Within rev-vdW-DF2, Na6Pd3TeS5 (Cm) is found to have a volume of 22 Å³/atom.
Within r2SCAN's bands fitted to HSE06's (with spin-orbit coupling), AuSbTe (C2/c) (temperature: 600, bands: hse06, carriers: holes, doping: 19) is found to have a band gap of the bands used, in HSE06 with spin-orbit coupling of 0.38 eV.
Cs2Ba2Mg7Ga4F24 (Fd-3m) was studied in DFT-r2SCAN, where its volume equals 14 Å³/atom.
Within r2SCAN+rVV10, PdSi4O9N2 (P-1) is found to have a shear modulus of 30 GPa and a Young's modulus of 70 GPa.
Within DFT-r2SCAN, CuZnSi (P63/mmc) is found to have a net magnetic moment of 0.0 μB/atom.
Within DFT-r2SCAN, InGeSiP (Pmn21) is found to have an electronic permittivity of 11.62.
Within DFT-r2SCAN, RbNbO3 (R3m) is found to have a formation energy of -2.7 eV/atom.
alpha-GaO(OH) was studied in DFT-r2SCAN, where its electronic permittivity by r2SCAN equals 3.50.
ordered AgBe3Ga0.5Al0.5O5 (P-3m1) was studied in DFT-r2SCAN, where its density equals 5.06 g/cm³, its energy above competing phases equals 42 meV/atom and its cohesive energy equals 5.63 eV/atom.
Within DFT-r2SCAN, Na2Cd3SnO6(11-22) (P3112) is found to have a surface energy of 0.9 J/m2.
MnGeO4 (P2/c) was studied in DFT-r2SCAN, where its bulk modulus equals 250 GPa.
Within DFT-r2SCAN, Ag2HgGeSe3S (Cm) (carriers: holes, per-atom: 0.05) is found to have a superconducting temperature with 0.05 holes per atom in r2SCAN of 0.7 K, a superconducting temperature by anisotropic theory with 0.05 holes per atom in r2SCAN of 0.8 K, an electron-phonon coupling λ with 0.05 holes per atom in r2SCAN of 0.52 and a logarithmic mean energy of the phonons that couple with 0.05 holes per atom in r2SCAN of 5.1 meV.
Within DFT-r2SCAN, MgNb2O4 (P63/mmc) is found to have a bulk modulus of 163 GPa.
Within DFT-r2SCAN, BiGeTe3 (R-3) is found to have a net magnetic moment of 0.0 μB/atom.
Within DFT-r2SCAN, the (111) surface of LiLaMg2 (Fm-3m) is found to have a surface energy of 0.8 J/m2.
SmAl2C2 (P63/mmc) was studied in DFT-r2SCAN, where its shear modulus equals 120 GPa and its Young's modulus equals 284 GPa.
Cs2TeSe2 (Cmc21) was studied in r2SCAN+rVV10, where its bulk modulus equals 16 GPa.
Within DFT-r2SCAN, Sr2RhCd(10-1) (P21/m) is found to have a work function of 2.3 eV.
SrCdSn2O6 (R3) was studied in DFT-HSE06, where its volume equals 14 Å³/atom.
La2LuV3O12 (C2/c) was studied in DFT-r2SCAN, where its bulk modulus equals 142 GPa.
Rb6GaP2 (Ibam) (wavelength: 555, thickness: 200) was studied in r2SCAN, for the best-conducting or the mean polarisation, where its energy of the lowest plasmon for the best-conducting or the mean polarisation equals 1.29 eV.
Within anisotropic Eliashberg theory in r2SCAN, VTc2Si (P4/mmm) (spin-orbit: if heavy) is found to have a superconducting temperature by anisotropic Eliashberg theory in r2SCAN, with any correction for spin-orbit coupling of 1.6 K.
ordered Rb0.5K0.5Au2 (F-43m) was studied in DFT-r2SCAN, where its net magnetic moment equals 0.0 μB/atom.
Within DFT-r2SCAN, La2Lu(BO3)3 (P21/c) is found to have a formation energy of -3.3 eV/atom.
Within phonons alone in r2SCAN, at 300 K, MgCoAl4 (Pmma) (spin-orbit: if heavy) is found to have a phonon-limited resistivity at 300 K in r2SCAN, with any correction for spin-orbit coupling of 14.42 μΩ cm and a mean free path of electrons at 300 K in r2SCAN, with any correction for spin-orbit coupling of 16.0 nm.
Within r2SCAN+rVV10, Ba3La2Ge2Se4 (R3m) is found to have a ratio of the second-greatest to the greatest of the three principal plasma energies of 1, a share of sunlight that a flat surface absorbs of 65 %, a transmittance of daylight through a film 200 nm thick of 1 %, a plasmonic quality −ε1/ε2 at 555 nm of 0.00, a reflectance at 555 nm of 20 % and a contrast of the reflectance between polarisations at 555 nm of 2 points.
Within DFT-HSE06, LaYO3 (R-3) is found to have a formation energy of -3.6 eV/atom.
BaSrHgSn (P4/nmm) (temperature: 300, bands: hse06, carriers: holes, doping: 19) was studied in perturbation theory (r2SCAN), where its electronic permittivity, as AMSET was given it equals 41.3.
Dy2Ir3Al (R-3m) was studied in isotropic Eliashberg theory in r2SCAN, where its superconducting temperature by isotropic Eliashberg theory equals 0.1 K.
Within DFT-r2SCAN, CaY2Au6(110) (I4/mmm) is found to have a work function of 3.6 eV.
alpha-GeTe (start: r²SCAN, carriers: holes) was studied in G₀W₀@r2SCAN, with spin-orbit coupling where it matters, averaged at 300 K, over all directions, where its mean hole mass by G0W0 equals 0.20 mₑ. Experiment gives it a hole mass of 0.3 m_e (2e+20 carriers per cm³, density-of-states).
Pt3S4 (Fmmm) was studied in r2SCAN+rVV10, from the optical spectrum, where its plasma energy of the free electrons equals 1.68 eV.